Computed values

r2SCAN meta-GGA gives Zr2CO (Pmma) a mean atomic volume of 12.6 Å3/atom. SevenNet-l3i5 (machine-learned potential) predicts that Ti$_{2}$RuPtGa$_{2}$ (P$\bar{6}$m2) has a mean atomic volume of 15.2 Å3/atom. r2SCAN meta-GGA gives RbIn$_{4}$ (I4/mmm) a crystal density of 5.840 g/cm^3, a ⟨d$_{NN}$⟩ of 3.124 Å, an a-axis lattice constant of 4.928 Å, a c-axis length of 12.76 Å and a mean bond length between the Rb site and its 16 nearest neighbours of 3.903 Å. r2SCAN meta-GGA predicts that wolframite-type GaTaO$_{4}$ (+0.5% uniaxial strain along [100]) (remark: without LO-TO splitting) has an ω$_{max}$(Γ) of 839 cm^-1. HSE06 hybrid DFT predicts that NiAlPSe (R3m) (remark: doubtful: it relaxed to a cell whose proportions differ from the given one's by over 8%) has a mean atomic volume of 19.2 Å3/atom. HSE06 hybrid DFT predicts that TaPd (P4/mmm) has a mean atomic volume of 16.0 Å3/atom. DFT-LDA gives TiAl (P4/mmm) (remark: doubtful: it includes the strain energy of another functional's geometry) a formation energy per atom of -0.11 eV/atom. When TiAl (γ, P4/mmm) is measured, the formation enthalpy is -75.32 kJ/mol, or -0.3903 eV/atom (300 K). PET-OMAD-S (machine-learned potential) gives SrZrO2Te (P4mm) a C$_{44}$ of 12.36 GPa, a Poisson's ratio ν$_{H}$ in the Hill approximation of 0.357, a polycrystalline longitudinal sound velocity of 4.786 km/s, a v$_{t}$ (polycrystal) of 2.256 km/s and a θ$_{D}$ from the mean sound velocity of 274.7 K.